We ran PBE on CdCaF<sub>4</sub> (#123) ((100) plane strained biaxially by -1.6%) (remark: without LO-TO splitting) and found that its highest optical phonon frequency at Γ is 390 cm^-1.
When Mg<sub>3</sub>SbBi (#156) (+1.6% equibiaxial strain in (0001), other strain components zero) is calculated with MACE-MPA-0 (machine-learned potential) (remark: without LO-TO splitting), the highest optical phonon frequency at Γ is 209 cm^-1.
When PbZrBa<sub>2</sub>O<sub>6</sub> (#123) (-1% uniaxial strain parallel to [110]) is calculated with PBEsol, the strain-induced change in total energy is 1.036 meV per atom and the axial stress under uniaxial loading (tensile positive) is -2.033 GPa.
We ran LDA on rock-salt zirconium(IV) carbide and found that its electronic DOS in a window of about ±0.2 eV centered on the Fermi energy is 0.151 states/eV per atom, its average Fermi velocity is 5.625 10⁵ m/s, its Voigt–Reuss–Hill shear modulus is 179.7 GPa, its Hill Young's modulus E<sub>H</sub> is 434.6 GPa, its elastic tensor component C<sub>11</sub> is 528.9 GPa and its elastic tensor component C<sub>12</sub> is 109.2 GPa. In experiments on it, the shear modulus is 163.5 GPa (isotropic average), the Young's modulus is 400 GPa (B1), the C11 is 472 GPa (cubic, single crystal, 298 K) and the C12 is 98.7 GPa (rock salt, single crystal).
When Ni<sub>2</sub>Pt<sub>2</sub>GeSi<sub>3</sub> (#99) is calculated with r2SCAN, the electronic DOS in a window of about ±0.2 eV centered on the Fermi energy is 0.257 states/eV per atom.
When a 2D sheet of V<sub>2</sub>O<sub>2</sub>ClBr (biaxial in-plane strain ε = +0.8%) is calculated with PBE, the average nearest-neighbour interatomic distance is 2.133 Å, the vertical distance between the top and bottom atoms is 5.251 Å, the smallest first-neighbour distance of vanadium is 1.967 Å and the maximum distance from V to its first-shell neighbors is 2.383 Å.
We ran PBE on AlVO<sub>3</sub> (#148) ((0001) plane strained biaxially by -1.5%) and found that its magnetization M is 0.4 μ_B/atom.
We ran r2SCAN on MnP-type FeP (Pnma) and found that its magnetization M is 0.0 μ_B/atom.